Computed values

| Compound | Symmetry | Case | Method | Remark | Result |
|---|---|---|---|---|---|
| bixbyite In₂O₃ | - | Ga-on-In substitution (Ga_In), charge +1, spin 1/2, on the In site with 6 O at a mean 2.18 Å, about C1 symmetry, nucleus: In with 6 O at 2.12 to 2.32 Å, 4.85 Å from the atom with the most spin | DD-PBE0 on HSE06 geometries | - | e²Qq/h of ¹¹⁵In -101 MHz; net spin within the atom's Voronoi cell -0.001 electrons |
| InGaZnO4 | P2/m | Fe on Ga's site, Ga and Zn ordered in rows, charge +1, spin 2, about Cs symmetry, nucleus: In with 6 O at 2.13 to 2.33 Å, 3.66 Å from the atom with the most spin, mean of 2 alike | PBEsol on HSE06 geometries | the sign means little, as η is near 1 | e²Qq/h of ¹¹⁵In 180 MHz |